Calculated properties

DFT (PBE) run on Li2LuIn [Fm-3m, no. 225], (110)-oriented surface, film thickness 7.2 Å finished: E_surf = 0.97 J/m2